First-principles data

Compound; Space group; Case; Method; Result
Y₂Sn₃Sb; I4₁/amd, no. 141; neutral vacancy on the Sn sublattice (12-fold site), 24-atom cell, from the pure elements; GGA-PBEsol; defect formation energy 1.77 eV
LaPdGa2Al4; P4/mmm; Cu substituting for Pd, 1 in 4; GGA-PBEsol; near-Fermi-level density of states (DOS, window half-width ≈ 0.4 eV) 0.237 states/eV per atom